Calculated properties

Cs2Tl2CdF6 (C2/m); DFT-r2SCAN; shortest Cd–F distance 2.22 Å; shortest Tl–F distance 2.53 Å; shortest Cs–F distance 2.92 Å
CaCuGeO4·H2O (No. 14); DFT-r2SCAN; pressure derivative of the band gap 10.5 meV/GPa; computed hydrostatic deformation potential of the gap (dE_g/dlnV) -0.88 eV; computed aV (lowest direct gap) -1.26 eV; d(log moment)/d(log volume) -0.05; K 83.8 GPa
Cs2TeSe8 (P-1); r2SCAN+rVV10; heat of formation -0.46 eV per atom
intermetallic BaCa2Ag4 (No. 71); DFT-r2SCAN; ħω_p 3.83 eV; Fermi-surface rms average of vF 6.10 ×10⁵ m/s; resistivity–mean free path product (ρλ) 21.9 ×10⁻¹⁶ Ω m²; minimum plasma frequency 3.45 eV; maximum plasma frequency 4.23 eV; resistivity × MFP along the best axis 18.8 ×10⁻¹⁶ Ω m²
intermetallic TiTaMn2 (No. 225); DFT-r2SCAN; N(EF) with SOC 0.49 per eV per atom; spin-orbit-corrected cohesive energy E_coh 4.79 eV per atom
KNaBi2Ti4O12 (No. 38); DFT-r2SCAN; heat of formation -2.65 eV per atom
C3H3KO3 (No. 14); r2SCAN+rVV10; oxygen 2p occupation number per atom 4.7; normalized first moment of the occupied O 2p projected density of states about the VBM -3.25 eV
Sr3CdBr6Cl2 (No. 12); r2SCAN+rVV10; heat of formation -2.13 eV per atom
Li2Pb3Se4 (C2/m); r2SCAN+rVV10; volume per atom 25.0 A^3/atom
calcium cobalt nitride Ca3Co3N5 (No. 2); DFT-r2SCAN; largest spin magnetic moment in an atom-centered sphere 1.96 μB
Sr2CuIn3 (Fmmm); DFT-r2SCAN; maximum ρλ over the transport axes 25.5 ×10⁻¹⁶ Ω m²
intermetallic LaFeSn3 (No. 107); DFT-r2SCAN; heat of formation -0.33 eV per atom
C11H10AgN3O3 (No. 13); r2SCAN+rVV10; principal EFG component Vzz at the Ag site -17.9 ×10²¹ V/m²; EFG asymmetry (Ag) 0.42
rocksalt RbCl (No. 225); r2SCAN+SOC; r2SCAN band gap with spin-orbit coupling 5.61 eV [expt.: band gap = 8.2 eV (NaCl type)]
chromium manganese copper nitride CrMn2CuN (No. 115); DFT-r2SCAN; average Cr Bader charge 0.83 e; average Mn Bader charge 0.77 e; average Cu Bader charge -0.69 e; average N Bader charge -1.69 e
sodium calcium lead chloride Na2CaPbCl6 (No. 146); r2SCAN+rVV10; electron effective mass mn* (density of states) 1.5 m₀; effective conduction band density of states (300 K) 4.5e+19 per cm³; spacing of the two lowest CBs 0.51 eV; effective mass of holes 6.2 m₀; hole DOS effective mass 9.7 m₀; effective density of states in the valence band at 300 K 7.5e+20 per cm³
Mg7NiSi4O16 (No. 2); r2SCAN+U; nickel 3d occupation number per atom 8.2; normalized first moment of the occupied Ni 3d projected density of states about the VBM -2.38 eV; silicon 3p occupation number per atom 0.9; normalized first moment of the occupied Si 3p projected density of states about the VBM -4.48 eV; oxygen 2p occupation number per atom 5.3; normalized first moment of the occupied O 2p projected density of states about the VBM -2.87 eV
manganese platinum hafnium oxide MnPtHfO6 (No. 102); r2SCAN+U; absolute local spin moment on Mn including SOC 2.63 μB
sodium yttrium vanadium oxide Na4Y3VO8 (No. 12); r2SCAN+U; hole effective mass along [010] 43 m₀
TlVO(SO4)2 (No. 19); r2SCAN+SOC; valence-band spin splitting 0.00 meV; SOC-induced conduction-band spin splitting 0.00 meV
MoBr2Cl2 (No. 12); r2SCAN+U+rVV10; electron effective mass along the a axis 1.6 m₀; electron effective mass along the b axis 3.4 m₀
barium hafnium sulfide Ba3Hf2S7 (No. 139); r2SCAN+rVV10; bulk modulus K 70 GPa
intermetallic CaAu11Ga (No. 12); DFT-r2SCAN; real part of the dielectric constant at a wavelength of 633 nm -13; imaginary relative permittivity (2nk) at 633 nm 12
intermetallic SrMg2Pd3 (No. 191); DFT-r2SCAN; volume per atom 19.9 A^3/atom